Calculated properties

At the DFT-HSE06 level, S on Si's site next to Te on Si's site in diamond cubic Si (space group Fd-3m) (in its lowest form at each charge) shows a P_min (q = 0), lowest principal value of the elastic dipole tensor Pij (P > 0 for expansion) of 4.7 eV, a median of the three elastic dipole tensor eigenvalues for the defect with charge 0 (positive when the crystal tends to expand) of 4.7 eV and a largest eigenvalue of the defect force-dipole tensor at charge 0 (positive when the defect expands the lattice) of 8.6 eV.

According to rev-vdW-DF2, the band of the symmetric C-H stretch of CH3 bonded to Si (3 modes per cell) at the reacting site after the step O-H* + SiMe3(NMe2) → O-SiMe3* + HNMe2 on amorphous InGaZnO4 with 6.9 OH per nm² (1.2 nm² cell) (remark: not checked against measurements; one small patch, and a learned potential made the glass; the product may have lower forms) has an IR intensity per cell from the dynamic dipole normal to the surface of 5.1 km/mol.

According to DD-PBE0 on HSE06 geometries, a W-on-Al substitution in wurtzite aluminum nitride (space group P6_3mc, #186) (charge -1, spin 2, about Cs symmetry, nucleus: N with 3 Al at 1.84 to 1.85 Å and 1 W at 2.03 Å, 2.03 Å from the atom with the most spin) (remark: sensitive to the k-mesh) has a ¹⁴N Fermi contact hyperfine constant of 0.07 MHz, an axial part b of the ¹⁴N hyperfine interaction (A∥ = a_iso + 2b) of -1.16 MHz, a quadrupolar coupling constant CQ for nitrogen-14 of 0.65 MHz and a local spin population from Voronoi analysis of 0.167 electrons.

According to DFT-r2SCAN, an O atom (bonded to 1 In and 2 Zn; to 1 In and 3 Zn without the defect; 3.01 Å from the defect) at an O vacancy holding one H (charge +1; as H on metal; the missing O was bonded to 1 In and 3 Zn; nearest metals In at 1.8 Å, Zn at 2.1 Å, Zn at 2.2 Å, Zn at 2.2 Å and In at 3.3 Å) in a-InZnO (In:Zn = 1:3) (remark: such values missed their lab check; a learned potential made the glass) has a ¹⁷O quadrupolar coupling constant C_Q of 4.38 MHz and a η (EFG) of 0.32.